DFT results

DLPNO-CCSD(T)/CBS//B3LYP-D4 plus ωB97M-V/SMD solvation predicts that the Si-N cleavage reaction in silicon nitride wet etching by aqueous HF2⁻ (model cluster Si(NH2)2F-NH2) (with 3 extra explicit water molecules and 1 M etchant, via an associative route other than the lowest route identified) (remark: this method missed its lab check; ωB97M-V's Si-N barriers are far below those from measured etch rates) has a ΔG‡ at 25 °C (maximum rise in G from the reactants or any prior minimum) of 47.8 kJ/mol.